Computed values

Task: estimate the r2SCAN+rVV10 result for NbAuTl2O4 (Cm, #8).
Answer: net magnetization 0.00 μB per atom

Q: What does r2SCAN+rVV10 give for PuOI (P4/nmm) (remark: the magnetic order is undecided)?
A: The net magnetization is 0.00 μB per atom.